First-principles data

Crystal  Symmetry  System  Theory  Remark  E_strain [meV atom⁻¹]  avg. in-plane stress (+ = tension) [GPa]
FeIr3Sn4  R3, rhombohedral  under biaxial strain of +0.8% in the (0001) plane  MACE-MPA-0 (machine-learned potential)  not the ground state  0.211  0.237